Computed values

olivine-type magnesium thioaluminate, Va_S defect, Wyckoff position 8d at (0.16, 0.5, 0.24) | HSE06 hybrid DFT | (+2/0) level relative to the valence band maximum: 2.37 eV | (+2/0) level's depth below the conduction band minimum: 1.69 eV | (0/-1) level relative to the valence band maximum: 3.89 eV | (0/-1) level's depth below the conduction band minimum: 0.18 eV